| Compound | System | Method | Remark | Result |
|---|---|---|---|---|
| pristine (100) surface of TiN | reaction [C4H11O3Si]* + Mo(CO)6 → [C4H11O3Si]Mo(CO)5* + CO at a full inhibitor layer of butyltrihydroxysilane (bound by Si(nBu)(OH)3 → SiC4H11O3* + ½ H2; 5.6 per nm²), less one molecule per cell,, 1.78 nm² supercell, gas pressure 10 Pa | transition-state theory on r²SCAN+rVV10 | not checked against measurements; a higher saddle may lie on the way; a structure isn't fully relaxed; from a constrained structure, not a true saddle; its electronic state is in doubt; the separated products may be too high; with estimated vibrations | lg(r_net / s⁻¹) per site, competing pathways excluded, T = 150 °C -28.2; lg(r_net / s⁻¹) per site, competing pathways excluded, T = 250 °C -23.2; lg(r_net / s⁻¹) per site, competing pathways excluded, T = 350 °C -19.7 |
| amorphous Si₃N₄ film surface with NH₂ and NH site densities of 4.3 and 4.3 nm⁻², respectively | reaction [C8H17O3P]H* + HfCp(NMe2)3 → [C8H17O3P]Hf(C5H5)(NMe2)2* + HNMe2 (HfCp(NMe2)3 = (cyclopentadienyl)tris(dimethylamido)hafnium) at a full inhibitor layer of octylphosphonic acid (bound by OctPO3H2 + NH2* → PC8H18O3* + NH3; 4.3 per nm²), 1.16 nm² supercell, gas pressure 10 Pa | transition-state theory on r²SCAN+rVV10 | not checked against measurements; from a constrained structure, not a true saddle; its edge-sharing tetrahedra may be unusually reactive; one patch of a glass that a learned potential made; the final products' energy is unknown; the slab has a lower form; with estimated vibrations | lg(r_net / s⁻¹) per site, competing pathways excluded, T = 150 °C -62.0; lg(r_net / s⁻¹) per site, competing pathways excluded, T = 250 °C -51.0; lg(r_net / s⁻¹) per site, competing pathways excluded, T = 350 °C -43.5 |
| amorphous MoO₃, OH coverage 4.1 nm⁻² (native MoOx model) | reaction O-[C5H5N]* + MoO2Cl2 → O-MoOCl2(O[C5H5N])* at a full inhibitor layer of pyridine (bound by pyridine → C5H4N* + H*; 2.0 per nm²), less one molecule per cell,, 1.46 nm² supercell, gas pressure 10 Pa | transition-state theory on optB88-vdW//r²SCAN+rVV10 | not checked against measurements; a lower path may exist; a structure isn't fully relaxed; from a constrained structure, not a true saddle; its electronic state is in doubt; one patch of a glass that a learned potential made; the product can fall back, so it assumes a further step that takes 1 s; with estimated vibrations | lg(r_net / s⁻¹) per site, competing pathways excluded, T = 250 °C -14.7; lg(r_net / s⁻¹) per site, competing pathways excluded, T = 400 °C -14.5; lg(r_net / s⁻¹) per site, competing pathways excluded, T = 550 °C -14.5 |
| OH-terminated amorphous HfO₂ (6.7 OH nm⁻²) | reaction HfCl4 → HfCl3* + Cl* at a full inhibitor layer of hexafluoroacetylacetone (enol) (bound by Hhfac + OH* → C5HO2F6* + H2O; 2.5 per nm²), less one molecule per cell,, 1.19 nm² supercell, gas pressure 10 Pa | transition-state theory on optB88-vdW//r²SCAN+rVV10 | not checked against measurements; one patch of a glass that a learned potential made; the product can fall back, so it assumes a further step that takes 1 s; the reference layer relaxed to a lower form; with estimated vibrations | lg(r_net / s⁻¹) per site, competing pathways excluded, T = 150 °C 3.2; lg(r_net / s⁻¹) per site, competing pathways excluded, T = 250 °C 2.5; lg(r_net / s⁻¹) per site, competing pathways excluded, T = 350 °C 0.4 |
| pristine W(110) | reaction MoO2Cl2 → MoOCl2* + O* at a full inhibitor layer of butanethiol (bound by BuSH → C4H9S* + ½ H2; 6.1 per nm²), less one molecule per cell,, 1.48 nm² supercell, gas pressure 10 Pa | transition-state theory on r²SCAN+rVV10 | not checked against measurements; from a constrained structure, not a true saddle; the adsorbed precursor is ionized, so this holds only at about one per cell; the rate leaves out the wait in a deeper state, so may be far too fast; the reference layer relaxed to a lower form; the top may be a constrained point on the way into the layer; with estimated vibrations | lg(r_net / s⁻¹) per site, competing pathways excluded, T = 250 °C 4.2; lg(r_net / s⁻¹) per site, competing pathways excluded, T = 400 °C 4.1; lg(r_net / s⁻¹) per site, competing pathways excluded, T = 550 °C 4.0 |
| bare Mo(110) | reaction [C8H17S]* + MoO2Cl2 → Cl* + [C8H17S]MoO2Cl at a full inhibitor layer of 1-octanethiol (bound by OctSH → C8H17S* + ½ H2; 5.9 per nm²), less one molecule per cell,, 1.54 nm² cell, gas at 10 Pa | transition-state theory on optB88-vdW//r²SCAN+rVV10 | not checked against measurements; from a constrained structure, not a true saddle; the reference layer relaxed to a lower form; the top may be a constrained point on the way into the layer; with estimated vibrations | lg(r_net / s⁻¹) per site, competing pathways excluded, T = 250 °C -14.9; lg(r_net / s⁻¹) per site, competing pathways excluded, T = 400 °C -10.2; lg(r_net / s⁻¹) per site, competing pathways excluded, T = 550 °C -7.3 |
| bare Ru(0001) | reaction Ru(tmm)(CO)3 → Ru(tmm)(CO)2* + CO* (Ru(tmm)(CO)3 = tricarbonyl(trimethylenemethane)ruthenium) at a full inhibitor layer of (3-aminopropyl)triethoxysilane (bound by APTES → SiC9H22NO3* + ½ H2; 1.3 per nm²), 1.57 nm² cell, gas at 10 Pa | transition-state theory on r²SCAN+rVV10 | not checked against measurements; from a constrained structure, not a true saddle; the inhibitors move aside, over an unknown barrier; the rate leaves out the wait in a deeper state, so may be far too fast; the top may be a constrained point on the way into the layer; with estimated vibrations | lg(r_net / s⁻¹) per site, competing pathways excluded, T = 150 °C 0.7; lg(r_net / s⁻¹) per site, competing pathways excluded, T = 250 °C 0.3; lg(r_net / s⁻¹) per site, competing pathways excluded, T = 350 °C 0.0 |
| bare cubic TaN(100), distorted | reaction butanal → C4H7O* + H* (by C-H scission, with the H going to the surface's N), 1.54 nm² supercell, gas pressure 10 Pa | transition-state theory on optB88-vdW//r²SCAN+rVV10 | r2SCAN+rVV10 missed its lab check on sticking probabilities; a bond of the adsorbed molecule is much longer than in the gas; its electronic state is in doubt; the ideal slab's distortion is peculiar to this cell; the product can fall back, so it assumes a further step that takes 1 s | lg(r_net / s⁻¹) per site, competing pathways excluded, T = 150 °C -13.3; lg(r_net / s⁻¹) per site, competing pathways excluded, T = 250 °C -10.9; lg(r_net / s⁻¹) per site, competing pathways excluded, T = 350 °C -9.3; lg(r_net / s⁻¹) per site, competing pathways excluded, T = 450 °C -8.2 |
| pristine Cu(110) | reaction C5H14NSi* → CH2* + C4H12NSi* at a full inhibitor layer of (dimethylamino)trimethylsilane (bound by SiMe3(NMe2) → SiC5H14N* + ½ H2; 1.9 per nm²), simulation cell cross-section 1.08 nm² | transition-state theory on optB88-vdW//r²SCAN+rVV10 | r2SCAN+rVV10 missed its lab check on layers' densities and losses; faster ways of decomposing weren't searched; the product can fall back, so it assumes a further step that takes 1 s; the products may lie far above their lowest places; the saddle may be that of another motion; with estimated vibrations | lg(r_net / s⁻¹) per site, competing pathways excluded, T = 150 °C -14.2; lg(r_net / s⁻¹) per site, competing pathways excluded, T = 250 °C -11.5; lg(r_net / s⁻¹) per site, competing pathways excluded, T = 350 °C -9.6; lg(r_net / s⁻¹) per site, competing pathways excluded, T = 450 °C -8.3 |
| amorphous Al2O3 with 7.2 OH per nm² | reaction O-H* + MoO2Cl2 → O-MoO2Cl* + HCl at a full inhibitor layer of octylphosphonic acid (bound by OctPO3H2 → OctPO3H2*; 4.5 per nm²), 1.11 nm² cell, gas at 10 Pa | transition-state theory on ωB97M-V//r²SCAN+rVV10 | not checked against measurements; an unconfirmed saddle; one patch of a glass that a learned potential made; the reference layer relaxed to a lower form; the slab has a lower form; with estimated vibrations | lg(r_net / s⁻¹) per site, competing pathways excluded, T = 250 °C -17.1; lg(r_net / s⁻¹) per site, competing pathways excluded, T = 400 °C -13.3; lg(r_net / s⁻¹) per site, competing pathways excluded, T = 550 °C -10.9 |
| pristine Ta(110) | reaction MoF6 → MoF4* + F* + F*, 1.23 nm² supercell, gas pressure 10 Pa | transition-state theory on r²SCAN+rVV10 | this method missed its lab check on sticking probabilities; a structure isn't fully relaxed; an upper limit; no saddle was found; other bonds change too; the adsorbed molecule has a nearly broken bond | lg(r_net / s⁻¹) per site, competing pathways excluded, T = 150 °C 4.2; lg(r_net / s⁻¹) per site, competing pathways excluded, T = 250 °C 4.2; lg(r_net / s⁻¹) per site, competing pathways excluded, T = 350 °C 4.2; lg(r_net / s⁻¹) per site, competing pathways excluded, T = 450 °C 4.1 |
| pristine (110) surface of NiAl | reaction MoO2Cl2 → MoO2Cl* + Cl* at a full inhibitor layer of aniline (bound by aniline → C6H6N* + ½ H2; 4.3 per nm²), 0.92 nm² supercell, gas pressure 10 Pa | transition-state theory on optB88-vdW//r²SCAN+rVV10 | not checked against measurements; from a constrained structure, not a true saddle; other bonds change too; the inhibitors move aside, over an unknown barrier; the product can fall back, so it assumes a further step that takes 1 s; the top may be a constrained point on the way into the layer; with estimated vibrations | lg(r_net / s⁻¹) per site, competing pathways excluded, T = 250 °C -14.4; lg(r_net / s⁻¹) per site, competing pathways excluded, T = 400 °C -14.2; lg(r_net / s⁻¹) per site, competing pathways excluded, T = 550 °C -14.1 |
| Si(100)-(2×1) with one Si–NH₂ and one Si–H per dimer and all Si–NH₂ sites along the same edge of the row | reaction N-H* + Ru(tmm)(CO)3 → N-Ru(CO)3(tmm·H)* (Ru(tmm)(CO)3 = tricarbonyl(trimethylenemethane)ruthenium), 1.18 nm² supercell, gas pressure 10 Pa | transition-state theory on rev-vdW-DF2//r²SCAN+rVV10 | this method missed its lab check on sticking probabilities; the product can fall back, so it assumes a further step that takes 1 s; the saddle may be that of another motion; with estimated vibrations | lg(r_net / s⁻¹) per site, competing pathways excluded, T = 150 °C -15.5; lg(r_net / s⁻¹) per site, competing pathways excluded, T = 250 °C -15.3; lg(r_net / s⁻¹) per site, competing pathways excluded, T = 350 °C -15.2; lg(r_net / s⁻¹) per site, competing pathways excluded, T = 450 °C -15.0 |
| amorphous WO3 with 4.1 OH per nm² (a model of tungsten's native oxide), carrying the product of MoO2(acac)2 → MoO2(acac)* + acac* | reaction MoO2(acac)* + H2 → MoHO2* + Hacac, 1.46 nm² cell, gas at 10 Pa | transition-state theory on HSE06-D3(BJ)//r²SCAN+rVV10 | not checked against measurements; a structure isn't fully relaxed; one patch of a glass that a learned potential made; the precursor's own reaction is doubtful | lg(r_net / s⁻¹) per site, competing pathways excluded, T = 150 °C -9.8; lg(r_net / s⁻¹) per site, competing pathways excluded, T = 250 °C -7.4; lg(r_net / s⁻¹) per site, competing pathways excluded, T = 350 °C -5.9; lg(r_net / s⁻¹) per site, competing pathways excluded, T = 450 °C -4.7 |
| bare (001) face of TiSi₂ in the C54 structure (Strukturbericht notation) | reaction Hf(NMe2)4 → C8H23HfN4* + H* (by C-H scission; Hf(NMe2)4 = tetrakis(dimethylamido)hafnium) at a full inhibitor layer of butanethiol (bound by BuSH → C4H9S* + H*; 5.1 per nm²), 1.57 nm² supercell, gas pressure 10 Pa | transition-state theory on r²SCAN+rVV10 | not checked against measurements; a higher saddle may lie on the way; a product has no bond to the surface, and might desorb; an unconfirmed saddle; assumes that the H is carried off; the slab has a lower form; with estimated vibrations | lg(r_net / s⁻¹) per site, competing pathways excluded, T = 150 °C -38.8; lg(r_net / s⁻¹) per site, competing pathways excluded, T = 250 °C -32.8; lg(r_net / s⁻¹) per site, competing pathways excluded, T = 350 °C -28.7 |
| Cu2O(100) with 5.6 bridging OH per nm² (a model of copper's native oxide), carrying the product of O-H* + Ru(EtCp)(NC4H4) → O-Ru(EtCp)* + pyrrole | reaction Ru(EtCp)* + H2 → RuH(EtCp)* + H* (with that H on an atom that held the fragment), 1.43 nm² supercell, gas pressure 10 Pa | transition-state theory on r²SCAN+rVV10 | not checked against measurements; a lower path may exist; the precursor's own reaction is doubtful; the product can fall back, so it assumes a further step that takes 1 s; with estimated vibrations | lg(r_net / s⁻¹) per site, competing pathways excluded, T = 150 °C -18.2; lg(r_net / s⁻¹) per site, competing pathways excluded, T = 250 °C -16.7; lg(r_net / s⁻¹) per site, competing pathways excluded, T = 350 °C -15.7; lg(r_net / s⁻¹) per site, competing pathways excluded, T = 450 °C -14.9 |
| amorphous SiO2 with 4.1 OH per nm² | reaction AlH3(NMe3) → AlH3* + NMe3 (AlH3(NMe3) = trihydrido(trimethylamine)aluminium) at a full inhibitor layer of (dimethylamino)trimethylsilane (bound by SiMe3(NMe2) + H* → SiC3H9* + C2H7N; 2.8 per nm²), less one molecule per cell,, 1.45 nm² cell, gas at 10 Pa | transition-state theory on optB88-vdW//r²SCAN+rVV10 | not checked against measurements; from a constrained structure, not a true saddle; one patch of a glass that a learned potential made; the products lie above the transition state; the slab has a lower form; with estimated vibrations | lg(r_net / s⁻¹) per site, competing pathways excluded, T = 150 °C -0.6; lg(r_net / s⁻¹) per site, competing pathways excluded, T = 250 °C 0.2; lg(r_net / s⁻¹) per site, competing pathways excluded, T = 350 °C 0.8 |
| OH/H-terminated Si₀.₅Ge₀.₅(100) (Si-OH and Ge-H on every dimer, alternating from side to side along the row) | reaction HfCl4 → HfCl3* + Cl* (opening one of the surface's Si-Si bonds), 1.22 nm² supercell, gas pressure 10 Pa | transition-state theory on optB88-vdW//r²SCAN+rVV10 | r2SCAN+rVV10 missed its lab check on sticking probabilities; a lower path may exist; one random arrangement of the alloy; the product can fall back, so it assumes a further step that takes 1 s; with estimated vibrations | lg(r_net / s⁻¹) per site, competing pathways excluded, T = 150 °C -28.0; lg(r_net / s⁻¹) per site, competing pathways excluded, T = 250 °C -24.9; lg(r_net / s⁻¹) per site, competing pathways excluded, T = 350 °C -23.1; lg(r_net / s⁻¹) per site, competing pathways excluded, T = 450 °C -21.8 |
| amorphous TiO₂ with an OH density of 4.1 per nm², holding the product of O-H* + MoO₂Br₂ → O-MoO₂Br* + HBr | reaction MoO2Br* + H2 → MoHO2* + HBr, 1.46 nm² supercell, gas pressure 10 Pa | transition-state theory on ωB97M-V//r²SCAN+rVV10 | not checked against measurements; one patch of a glass that a learned potential made; the precursor's own reaction is doubtful | lg(r_net / s⁻¹) per site, competing pathways excluded, T = 150 °C -13.3; lg(r_net / s⁻¹) per site, competing pathways excluded, T = 250 °C -10.3; lg(r_net / s⁻¹) per site, competing pathways excluded, T = 350 °C -8.3; lg(r_net / s⁻¹) per site, competing pathways excluded, T = 450 °C -6.8 |